Calculated properties

DFT-LDA predicts that Cl6 Re1 [P-31m, trigonal] ((0001) in-plane biaxial strain of +2%, no out-of-plane cell relaxation) has a density of states within about 0.2 eV of the Fermi level of 0.826 states/eV per atom, a spin polarisation near the Fermi level of 12.97 % and a largest spin moment on one atom of 0.250 μB.
r²SCAN predicts that Bi1 Cd1 K1 Na1 Sb1 Zn1 [P3m1, trigonal] has a density of states within about 0.2 eV of the Fermi level of 0.049 states/eV per atom.